Compound	Symmetry	System	Method	Result
MgCd3S4	P-43m	F on S's site, in the growth that favours it most	r2SCAN+rVV10 with HSE06 band edges	E_form at the VBM (q = +1) -0.01 eV; E_form at the VBM (q = -1) 4.39 eV
NdPdSn (101)	Pnma	Nd-terminated, with NdPdSn beneath	DFT (r2SCAN)	E_surf 0.93 J m⁻²
MnSe₆Ta₂ (201̄)	C2/m	Se-terminated, with 2 Se beneath	r2SCAN+rVV10	E_surf 0.20 J m⁻²
Ge₆Ir₇Sc₄ (100)	Im3̄m	Sc₄Ir₂-terminated, with Ge beneath and, on the other side, Ge-terminated, with Ir₅Ge₄ beneath	DFT (r2SCAN)	γ_avg 2.10 J m⁻²; mean direction-averaged surface stress (tensile positive) 2.3 N/m